gaseous CF2 (name: difluorocarbene) was studied in r2SCAN-D4//ωB97X-D3(BJ) (remark: not checked against measurements), where its vertical photodetachment energy of the anion equals 0.93 eV.

gaseous nPrSH (name: 1-propanethiol) was studied in ωB97M-V//ωB97X-D3(BJ) (remark: not checked against measurements; spin-contaminated; the ion is at best metastable), where its VDE (fragmented anion, loosely held together) equals 2.44 eV.

Within PBE0-D3(BJ)//ωB97X-D3(BJ), gaseous RuI4 (name: ruthenium tetraiodide) (remark: not checked against measurements; a ground state's spin is unsure; probably a little low, as the bonds to iodine come out too short) is found to have a vertical photodetachment energy of the anion of 4.02 eV.

Within ωB97M-V//ωB97X-D3(BJ), gaseous Fe(CO) (name: carbonyliron) (remark: not checked against measurements; spin-contaminated) is found to have a vertical photodetachment energy of the anion of 0.83 eV.

Within r2SCAN-D4//ωB97X-D3(BJ), gaseous ZrF4(NMe3) (name: tetrafluoro(trimethylamine)zirconium) (remark: not checked against measurements; the ion is at best metastable) is found to have a vertical photodetachment energy of the anion of 0.84 eV.

gaseous (SiMeCl2)2 (name: 1,1,2,2-tetrachloro-1,2-dimethyldisilane) was studied in B2GP-PLYP-D3(BJ)//ωB97X-D3(BJ) (remark: not checked against measurements), where its vertical photodetachment energy of the anion equals 1.95 eV.

Within ωB97M-V//ωB97X-D3(BJ), gaseous Rh(iPr-amd) (name: (N,N'-diisopropylacetamidinato)rhodium) (remark: not checked against measurements; a ground state's spin is unsure) is found to have a vertical photodetachment energy of the anion of 0.44 eV.

gaseous WS2 (name: tungsten disulfide) was studied in r2SCAN-D4//ωB97X-D3(BJ) (remark: not checked against measurements), where its vertical photodetachment energy of the anion equals 2.90 eV.

Within ωB97M-V//ωB97X-D3(BJ), gaseous Ni(OMe) (name: methoxonickel) (remark: not checked against measurements; a ground state's spin is unsure; an electronic state is unsure; not a one-electron transition, so may not be a spectrum's first strong band) is found to have a vertical photodetachment energy of the anion of 1.23 eV.

Within CCSD(T)//ωB97X-D3(BJ), gaseous OsS2 (name: osmium disulfide) (remark: not checked against measurements; not a one-electron transition, so may not be a spectrum's first strong band) is found to have a vertical photodetachment energy of the anion of 3.14 eV.

Within B2GP-PLYP-D3(BJ)//ωB97X-D3(BJ), gaseous Mo(SiMe3)F5 (name: pentafluoro(trimethylsilyl)molybdenum) (remark: not checked against measurements; lacks the spin-orbit correction) is found to have a VDE (fragmented anion, loosely held together) of 3.40 eV.

gaseous OEt (name: ethoxyl radical) was studied in ωB97M-V//ωB97X-D3(BJ) (remark: not checked against measurements), where its vertical photodetachment energy of the anion equals 1.72 eV.

Within B2GP-PLYP-D3(BJ)//ωB97X-D3(BJ), gaseous Mn(CO)3 (name: tricarbonylmanganese) (remark: not checked against measurements; the double hybrid and the other functionals disagree; a ground state's spin is unsure; spin-contaminated) is found to have a vertical photodetachment energy of the anion of 0.81 eV.

Within CCSD(T)//ωB97X-D3(BJ), gaseous pyridazine (remark: not checked against measurements; more diffuse functions might bind the anion more; the ion is at best metastable) is found to have a vertical photodetachment energy of the anion of -0.05 eV.

gaseous Sn(OH)(dmap) (name: (1-dimethylamino-2-propoxo)(hydroxo)tin) was studied in r2SCAN-D4//ωB97X-D3(BJ) (remark: not checked against measurements; the ion is at best metastable), where its anion vertical detachment energy (after anion rearrangement) equals 1.20 eV.

Within r2SCAN-D4//ωB97X-D3(BJ), gaseous Me2S2 (name: dimethyl disulfide) (remark: not checked against measurements) is found to have a vertical photodetachment energy of the anion of 1.78 eV.